Simulation summary

formula, symmetry, system, theory, remark, result
Li2NiO6I, R3, "point defect Pt_Ni, 1/4 substitution", PBEsol, -, DOS near EF (about ±0.4 eV) 0.284 states/eV per atom; spin polarization ratio near the Fermi energy 35.15 %; total spin moment ms of the cell 4.016 Bohr magnetons; largest local magnetic moment (spin contribution) 0.967 Bohr magnetons
α-Ta2C, P-3m1, -, HSE06, -, DOS near EF (about ±0.4 eV) 0.204 states/eV per atom
VCu5Al2, Pmmm, "neutral Cu-on-V antisite, 32-atom cell", HSE06, -, DOS near EF (about ±0.4 eV) 0.215 states/eV per atom; spin polarization ratio near the Fermi energy -5.58 %; largest local magnetic moment (spin contribution) 2.438 Bohr magnetons
CaLa4Te5, I4/m, "point defect P_Te (next to 1 Ca and 5 La), 1/15 substitution", PBEsol, -, DOS near EF (about ±0.4 eV) 0.553 states/eV per atom
YTiIr2Al, I-4m2, "neutral Y vacancy, 25-atom cell", optB88-vdW, -, DOS near EF (about ±0.4 eV) 0.679 states/eV per atom
HfNb3CN2, C2, "point defect Sb_Nb (site 3 of 3), 1/15 substitution", optB88-vdW, -, DOS near EF (about ±0.4 eV) 0.409 states/eV per atom
W2Mo2NbCrC6, Cm, -, r2SCAN, -, "DOS near EF (about ±0.4 eV) 0.332 states/eV per atom; Voigt–Reuss–Hill shear modulus 227.8 GPa; VRH-averaged elastic modulus E 562.2 GPa; energy of mixing ΔE_mix (reference states: WMoCrC3 and WMoNbC3, both in space group Amm2) 1.724 meV per atom; Voigt-Reuss-Hill Poisson ratio ν_VRH 0.234; speed of sound (longitudinal, polycrystalline) 7.914 km s⁻¹"
HfZrNb2Sn2, I4mm, "point defect V_Hf[0], 30-atom host supercell", HSE06, -, DOS near EF (about ±0.4 eV) 0.549 states/eV per atom
NbPd14Zn, P4/mmm, "point defect In_Pd (site 1 of 5), 1/28 substitution", HISS, -, DOS near EF (about ±0.4 eV) 0.506 states/eV per atom
CoAuCu4Sn6, C2/m, -, r2SCAN, -, DOS near EF (about ±0.4 eV) 0.380 states/eV per atom
Mo2Rh3Co3, P-6m2, -, SOGGA, -, DOS near EF (about ±0.4 eV) 0.872 states/eV per atom; spin polarization ratio near the Fermi energy -3.27 %; largest local magnetic moment (spin contribution) 0.718 Bohr magnetons
BaOsBiO6, P312, -, r2SCAN, -, DOS near EF (about ±0.4 eV) 0.295 states/eV per atom; spin polarization ratio near the Fermi energy 87.62 %; largest local magnetic moment (spin contribution) 0.620 Bohr magnetons
Au5SiSb, P4/mmm, -, HSE06, doubtful, DOS near EF (about ±0.4 eV) 0.233 states/eV per atom
LaAu7Zn5, C2, "point defect Pt_Au (next to 9 Au, 1 La and 4 Zn), 1/14 substitution", r²SCAN+rVV10, -, DOS near EF (about ±0.4 eV) 0.327 states/eV per atom
TaW7, P-4m2, "point defect H_i[0], 32-atom host supercell", SOGGA11, -, DOS near EF (about ±0.4 eV) 0.467 states/eV per atom
L12 Pt3Sn, Pm-3m, "Cr substituting for Sn, 1 in 8", HSE06, -, DOS near EF (about ±0.4 eV) 0.394 states/eV per atom; spin polarization ratio near the Fermi energy 26.74 %; total spin moment ms of the cell 3.023 Bohr magnetons; largest local magnetic moment (spin contribution) 3.620 Bohr magnetons